Calculated properties

monoclinic Cs2KH6N3 (No. 8) / DFT-HSE06 / mean nearest-neighbour (NN) distance of cesium for a coordination number of 14 3.282 Å / mean nearest-neighbour (NN) distance of potassium for a coordination number of 14 3.049 Å
CsRbNa2TiTe4 (P2) / DFT-r2SCAN / mean nearest-neighbour (NN) distance of cesium for a coordination number of 14 4.351 Å / mean nearest-neighbour (NN) distance of rubidium for a coordination number of 14 4.301 Å